Simulation summary

According to r2SCAN meta-GGA, Fe8V2Nb2Y [P6/mmm, no. 191] has an energy of formation of -0.02 eV per atom.
At the r2SCAN meta-GGA level, Ga10Pb3GeO20 [C2/m, no. 12] shows an energy of formation of -1.93 eV per atom.
According to r2SCANh, LiBO2 (lithium metaborate) [Pc, no. 7] has an energy of formation of -2.52 eV per atom. Measurements on LiBO2 (P21/c) find a formation enthalpy of -1019.2 kJ/mol (298.15 K).
According to r2SCAN meta-GGA, Zr2U2C3N [R-3m, no. 166] has an energy of formation of -0.94 eV per atom.
According to r2SCAN meta-GGA, PtRhKSb2 [P4/nmm, no. 129] has an energy of formation of -0.49 eV per atom.
According to r2SCAN meta-GGA, La2Pb2O7 [Cmc21, no. 36] has an energy of formation of -2.19 eV per atom.
According to r2SCAN meta-GGA, Co2Fe2H [I4/mmm, no. 139] has an energy of formation of -0.03 eV per atom.
According to DFT (PBE), CaTlI3 [R3c, no. 161] has an energy of formation of -1.23 eV per atom.
At the r2SCAN meta-GGA level, YAsTe [P4/nmm, no. 129] shows an energy of formation of -1.31 eV per atom.
At the DFT (PBE) level, Ta5As4 [I4/m, no. 87] shows an energy of formation of -0.52 eV per atom.
According to r2SCAN+rVV10, SrSiH2 [P21/m, no. 11] has an energy of formation of -0.46 eV per atom.
At the r2SCAN meta-GGA level, Ni20Nb3B6 [Fm-3m, no. 225] shows an energy of formation of -0.36 eV per atom.
According to DFT (PBE), TaHfInO6 [P42nm, no. 102] has an energy of formation of -2.68 eV per atom.
According to r2SCAN+D3, SbAsO3 [P21/c, no. 14] has an energy of formation of -1.33 eV per atom.
At the r2SCAN+U level, CoSr3O5 [P63mc, no. 186] shows an energy of formation of -2.41 eV per atom.
According to r2SCAN+U, Co3NaF8 [P-1, no. 2] has an energy of formation of -2.41 eV per atom.
According to DFT (PBE), RbSbBrF3 [P-1] has an energy of formation of -2.18 eV per atom.
According to DFT (PBE), Pb2CsF5 [I4/mcm, no. 140] has an energy of formation of -2.41 eV per atom.
According to r2SCAN meta-GGA, SrSiB2N4 [P31c] has an energy of formation of -1.31 eV per atom.
According to r2SCAN meta-GGA, Hf9Os4Si [P63/mmc] has an energy of formation of -0.46 eV per atom.
At the HSE06 hybrid DFT level, Fe2EuLaO6 [Pmn21, no. 31] shows an energy of formation of -2.56 eV per atom.
According to r2SCAN+U, Na3FeO4 (sodium ferrate(V)) [Pmn21, no. 31] has an energy of formation of -1.47 eV per atom.
According to DFT (PBE), Cs2CuMnS4 [Fddd] has an energy of formation of -0.83 eV per atom.
According to DFT (PBE), NdB12 (neodymium dodecaboride) [Fm-3m, no. 225] has an energy of formation of -0.20 eV per atom.